Computed values

At the r2SCAN-D4/SMD//B3LYP-D4 level, the ring opening of Si(OH)₂O(SiH₂O), a cluster model of strained SiO₂, by OH⁻ in aqueous solution at the Si–O bond of Si(OH)₂-O (3 additional explicit H₂O, etchant at 1 mol L⁻¹, associative reaction path) (remark: this method missed its lab check; in ωB97M-V/SMD it lies below a neighboring minimum, so is no barrier from that side) shows a Gibbs free energy of the first transition state (Si-O bond formation) relative to the separated reactants at 25 °C of 3.2 kJ/mol and a Gibbs energy ΔG of transition state 3 (involving 2 hydrogen transfers) at 25 °C referenced to the reactants at infinite separation of -10.4 kJ/mol. At the HSE06 on r2SCAN+rVV10 geometries level, the 180° ferroelectric domain wall parallel to (100) in the polar orthorhombic (Pca2_1) phase of Hf₀.₅Zr₀.₅O₂ (with the tetragonal pattern reversed and the polar layers in register, cations ordered in planes that alternate along c, at -2% biaxial strain across the polar axis) (remark: not checked against measurements) shows a calculated band gap E_g (of a single domain, on the supercell's k-mesh) of 5.64 eV, a calculated band gap E_g (with the walls, on the supercell's k-mesh) of 5.50 eV, a ΔE_v (relative to single domain) of 0.11 eV and a conduction band edge energy referenced to the single-domain conduction band edge of -0.04 eV. According to r2SCAN-D4//ωB97X-D3(BJ), gaseous Mo(SiH3O)(OH)Cl2 (remark: the singlet is spin-contaminated, so the true gap may be twice this) has an E(singlet) − E(triplet) of 41.1 kJ/mol. According to HSE06 on r2SCAN geometries, an In atom (neighbours O at 2.10, 2.18, 2.22 and 2.32 Å; H at 1.78 Å; nearest metal In at 3.27 Å; 1.77 Å from the defect) at an O vacancy holding one H (charge +1; as H on metal; the missing O was bonded to 4 In; nearest metals In at 1.8 Å, In at 2.6 Å, In at 2.6 Å, In at 3.6 Å and In at 3.6 Å) in In₂O₃ (amorphous) (remark: such values missed their lab check, which had only other elements; a learned potential made the glass; includes a lasting rearrangement of the glass) has a C_Q(¹¹⁵In) of -332 MHz and a quadrupole asymmetry parameter η of 0.22. According to PBE0-D3(BJ)//ωB97X-D3(BJ), the formation of TaF₄ and CH₃F from TaF₅ and CH₃ via gas-phase abstraction (remark: the same calculation in ωB97M-V missed its lab check on transition metals' reaction enthalpies; strong spin-orbit coupling is left out) has a ΔH_rxn at 298 K of 109.5 kJ/mol. At the PBE0-D3(BJ) level, gaseous Nb(tBu)Cl4 shows a Nb-C bond length (central atom to ligand) of 2.167 Å, a minimum Nb-Cl distance from the central atom to a ligand of 2.272 Å, a largest Nb-Cl separation between central Nb and a ligand Cl of 2.318 Å, an IAO partial charge of the central Nb atom of 1.30 e and a q(Nb) of the central atom from Bader analysis of 2.31 e. At the PBE0-D3(BJ)//ωB97X-D3(BJ) level, dissociative electron ionisation of an isolated IrO₂H molecule into Ir(O)H⁺, atomic oxygen and 2 outgoing electrons (remark: not checked against measurements) shows a thermochemical threshold at 0 K of 15.00 eV. According to BEEF-vdW on rev-vdW-DF2 geometries, an ordered monolayer of the phosphonic acid C6H7O3P (R-PO(OH)2 → RPO3* + H2, R = phenyl) on Cu(111) (clean surface) (4.55 molecules/nm², 2 per cell) (remark: this kind of calculation missed its lab check; such changes were mostly too negative) has a Φ_coated − Φ_uncoated of -1.07 eV. At the rev-vdW-DF2 level, the reaction AlH3(N(CH3)3)* → AlH2(N(CH3)3)* + H* on Al/Ni-terminated NiAl(110) precovered with 2.4 acac per nm² (1.64 nm² cell, acac: acetylacetonate) shows a TS Al···H distance (bond cleavage) of 2.62 Å, a ν_imag of the transition state (magnitude, slab frozen) of 409 cm-1, a total net Bader charge of the adsorbed species in the TS geometry of 0.37 e and a zero-point vibrational energy correction to the forward reaction barrier of -0.08 eV. According to r2SCAN+rVV10//rev-vdW-DF2, the reaction chd* → cyclo[CH2CHCHCHCHCH]* + H* on Ru(0001) precovered with 9.8 O per nm² (1.02 nm² cell, chd: 1,3-cyclohexadiene) (remark: the same calculation in rev-vdW-DF2 missed its lab check on clean surfaces' barriers; an adsorbed state may be short-lived) has a reverse activation barrier from the separately adsorbed products of 0.64 eV. According to r2SCAN meta-GGA, an O atom (bonded to 2 In and 2 Zn; 3.04 Å from the defect) at an O vacancy holding two H (charge +2; as one H on metal and a hydroxyl; the missing O was bonded to 1 In, 1 Ga and 2 Zn; nearest metals Zn at 1.7 Å, Ga at 2.0 Å, Zn at 2.1 Å, In at 3.0 Å and Ga at 3.4 Å) in In-Ga-Zn oxide (amorphous, 3:1:2 metal atomic ratio) (remark: not checked against measurements; a learned potential made the glass; includes a lasting rearrangement of the glass; without the cell's charged background, about 0.2 eV higher per unit of positive charge; with the core hole its sign may differ) has an initial-state contribution to the O 1s binding energy shift from the average over O atoms in the defect-free film of 0.69 eV and a ΔE_B(O 1s, initial state) with respect to the same site in the defect-free cell of 0.09 eV. At the r2SCAN meta-GGA level, an O atom (bonded to 1 In, 2 Ga and 1 Zn; 2.43 Å from the defect) at an O vacancy (charge 0; the missing O was bonded to 2 In, 1 Ga and 1 Zn; nearest metals Zn at 1.8 Å, In at 1.8 Å, Ga at 2.3 Å, In at 2.6 Å and Zn at 3.3 Å) in In-Ga-Zn oxide (amorphous, 1:3:6 metal atomic ratio) (remark: such values missed their lab check; a learned potential made the glass; it may ionize in a larger cell) shows a NQCC C_Q for ¹⁷O of -2.87 MHz and a quadrupole asymmetry parameter η of 0.77. At the HSE06 on r2SCAN geometries level, an O atom (bonded to 3 Ga at 1.87 to 1.97 Å) in amorphous gallium-zinc oxide (5:1 Ga:Zn) (no defects, quench #2) (remark: such values missed their lab check; a learned potential made the glass) shows a NQCC C_Q for ¹⁷O of 6.46 MHz. According to r2SCAN+rVV10 with HSE06 band edges, interstitial oxygen (Oᵢ) in wurtzite cadmium(II) selenide (P6₃mc) (remark: a lower state may be missing) has a ZPL of the conduction-band-to-defect transition (initial charge state +1) of 1.37 eV, a d_FC (electron capture, initial charge state +1) of 0.41 eV, a mean energy of the phonons coupled to electron capture by a center of charge +1 of 39 meV, a classical nonradiative multiphonon (NMP) barrier for electron capture in charge state +1 of 0.57 eV and a photoluminescence linewidth at 300 K for recombination of a conduction-band electron with the defect in charge state +1 of 0.37 eV. At the HSE06 hybrid DFT level, an N vacancy near the interface of Al₀.₂₅Ga₀.₇₅N strained in-plane to the GaN(0001) lattice (4.2 Å into GaN from interface 1, Ga-polarity (0001) face of GaN touching Al₀.₂₅Ga₀.₇₅N, 4 bonds to Ga) (remark: one site in one model; a metastable level; this method missed its lab check) shows a +2/+1 CTL relative to the Al₀.₂₅Ga₀.₇₅N VBM of 0.68 eV and a depth of the (+2/+1) level below the Al₀.₂₅Ga₀.₇₅N conduction band minimum of 3.04 eV. At the RPBE-D3//r2SCAN+rVV10 level, atomic H adsorbed on fluorinated rutile SnO2(110), with 4.7 terminal F and 4.7 bridging F per nm² (coverage 0.78 per nm²) (remark: not checked against measurements; a self-trapped state could be lower; the gap nearly closes, so it's sensitive to the cell and method; depends on the slab's thickness) shows an adsorption energy (negative if bound) of -3.13 eV and an adsorption energy per half H₂ molecule consumed, free H₂ as reference of -0.85 eV. At the PBE0-D3(BJ) on r2SCAN+rVV10 geometries level, the reaction Si-N + HCl → Si-Cl + H-N of one molecule with one Si-N bond in non-crystalline SiCN hydrogenated to 39 at.% H (cell formula Si₃₆N₂₂C₂₈H₅₄) (at one 1.77 Å bond picked for a low transition state, with the attacked Si bonded to 1 H, 1 N and 2 C, and the leaving N to 1 H and 2 Si at angles of 114° and 121° to the bond) (remark: barely checked against measurements; the glass is a bond-switching model; probably about 0.2 eV too low, to judge by coupled cluster on molecules; the highest of 2 saddles; a higher saddle may lie on the way) shows an energy of the activated complex relative to the free gas and the bare glass of -0.15 eV and an E_a (from the molecule's lowest state next to the bond) of 0.24 eV. According to DD-r2SCAN, the nitrogen–vacancy complex (N_O–V_O) in β-gallium sesquioxide (energetically preferred configuration in each charge state) (remark: its two charges lie on unlike sites or axes; not checked against measurements) has a (2+/+) level relative to the valence band maximum of 2.28 eV, a shift per unit pressure of the (+2/+1) defect level measured from the valence band edge, E_T − E_V of 2 meV/GPa and a pressure coefficient of the (+2/+1) transition level relative to the conduction band, as depth below the CBM of 43 meV/GPa. At the HSE06 + Boltzmann transport with a constant mean free path level, CuAu-type NaBi (at the r2SCAN equilibrium geometry) (remark: the same calculation in r2SCAN missed its lab check; without dispersion, so weakly bound layers or chains may lie too far apart; the lattice has imaginary phonons at 295 K in one or more functionals; so anisotropic that a polycrystal's value can lie far from the mean) shows an effective carrier density derived from the magnitude of the averaged Hall coefficient at 295 K of 3.46 ×10²² cm⁻³ and a Hall mobility per nanometre of carrier mean free path (T = 295 K) of 1.41 cm²/Vs. At the PBEsol + Boltzmann transport with a constant mean free path level, Zr2Be17 (R-3m) (r2SCAN structure) (remark: not checked against measurements) shows a [ρ(B) − ρ(0)]/ρ(0) (orbital, B ⊥ J, mean of three axes, Bλ = 100 T nm) of 3.3 %, a [ρ(B) − ρ(0)]/ρ(0) (orbital, B ⊥ J, mean of three axes, Bλ = 1000 T nm) of 68 %, a longitudinal orbital MR (three-axis average, field × mean free path = 100 T nm) of 2.0 % and a longitudinal orbital MR (three-axis average, field × mean free path = 1000 T nm) of 30 %. According to dielectric-dependent range-separated hybrid r2SCAN, interstitial Pd inside the layer in free-standing monolayer 2H-WSe2 (remark: the same atoms are lower as another defect; such values missed their lab check) has a (+/0) level relative to the valence band maximum of 0.84 eV, a (+/0) level's depth below the conduction band minimum of 1.74 eV and a CTL (+1/0) w.r.t. vacuum of -4.93 eV. According to r2SCAN+rVV10, EtOH adsorbed on bare monoclinic WO3(001) (coverage 0.92 per nm², intact) has an energy cost of deforming the surface to its adsorbed geometry of 0.27 eV, a deformation energy of the adsorbate of 0.07 eV, an interaction energy between the deformed adsorbate and the deformed surface of -1.80 eV and a nonlocal dispersion contribution to the adsorption energy of -0.34 eV. According to binary-encounter-Bethe (BEB) theory on Hartree-Fock orbitals with an ωB97M-V threshold, gaseous Rh(NH2)(OAc)2 (name: bis(acetato)(amido)rhodium) (remark: not checked against measurements; its ionization threshold is unsure; Hartree-Fock's electronic state may differ from DFT's) has an electron-impact total ionization cross section (TICS) at 70 eV of 20.3 Å², an electron-impact total ionization cross section (TICS) at 100 eV of 20.6 Å², an electron-impact total ionization cross section (TICS) at 200 eV of 17.5 Å², an electron-impact total ionization cross section (TICS) at 500 eV of 10.9 Å² and an electron-impact total ionization cross section (TICS) at 1000 eV of 6.73 Å². At the dielectric-dependent r2SCAN hybrid on r2SCAN geometries level, substitutional Ga on the Ge site at the 90° Shockley partial dislocation in cubic germanium (Fd3̄m) (Burgers vector 1/6⟨112⟩, line along ⟨110⟩, glide plane (111), core structure: glide set, with the double-period reconstruction, one defect per 16.1 Å of line) (remark: the same calculation in r2SCAN missed its lab check in Si; an electronic state is unsure) shows a segregation energy to the dislocation for charge state -1, sign chosen so that positive means attraction of 0.26 eV. At the GGA-PBEsol level, orthorhombic Hf₂CuGe₄ (Cmcm) (relaxed using the r2SCAN functional, c the shortest axis and b the longest) shows an average Fermi velocity of 5.96 ×10⁵ m/s. At the HSE06 hybrid DFT level, an aluminum-for-hafnium substitution (Al_Hf) in ferroelectric orthorhombic hafnium(IV) oxide (charge +1, spin 1, about C1 symmetry, nucleus: Hf with 7 O at 2.08 to 2.22 Å, 2.16 Å from the atom with the most spin) (remark: a lower, rearranged state exists; the electron may be partly the host's own; the isotropic part lacks core polarization) shows a hafnium-177 hyperfine interaction tensor eigenvalue closest to zero of -9.35 MHz, a hafnium-177 hyperfine interaction tensor eigenvalue with the middle absolute value of -9.75 MHz and a largest-magnitude principal value of the ¹⁷⁷Hf hyperfine tensor of -10.8 MHz. According to rev-vdW-DF2, O migration (inward) at NiSi₂(111) (Si termination) (O coverage 2.0 atoms/nm², from the most stable surface site to the most stable subsurface site up to 2.58 Å deep) (remark: not checked against measurements) has an overall activation energy (no ZPE) of 1.68 eV, a ZPE-corrected barrier minus uncorrected barrier of -0.01 eV and a rate prefactor ν at 300 °C of 3.6e+12 s⁻¹. At the CCSD(T)//ωB97X-D3(BJ) level, the gas-phase dissociation InMeCl2 → InCl2 + CH3 (remark: not checked against measurements) shows a ΔE_diss(0 K) of 2.70 eV. At the scalar-relativistic Hartree-Fock level, an isolated neutral Ca–Kr atom pair (state: lowest found, energy reference: free atoms) (remark: not checked against measurements) shows a two-body interaction energy at 3.25 Å separation of 0.401 eV, a two-body interaction energy at 3.5 Å separation of 0.278 eV, a two-body interaction energy at 3.75 Å separation of 0.190 eV and a two-body interaction energy at 4 Å separation of 0.127 eV. According to r2SCAN on HSE06 geometries, the germanium–vacancy complex (Ge_Si–V_C) in 4H-carborundum (4H polytype, charge -1, spin 1/2, on the hexagonal site of C and the hexagonal site of Si, about C1 symmetry) has a summed spin population Σρ(C) of 0.30 electrons, a summed spin population Σρ(Ge) of 0.08 electrons and a summed spin population Σρ(Si) of 0.61 electrons. At the r2SCAN+rVV10 level, polar orthorhombic (Pca21) HfO2 with La on 6.25% of the cation sites, Al on 6.25% of the cation sites and compensating vacancies on 3.12% of the O sites (stress-free, one quasi-random Hf28La2Al2O62 cell) (remark: the polar phase is strongly distorted) shows a crystal volume per cation-sublattice site of 33.60 Å³ and a mean polar off-site displacement of the anion sublattice from fluorite of 0.192 Å. According to B2GP-PLYP-D3(BJ)//ωB97X-D3(BJ), dissociative electron capture by gaseous SnCl(OH)₃ to give Sn(OH)₃ + Cl⁻ (remark: not checked against measurements) has a thermochemical threshold at 0 K of 0.17 eV.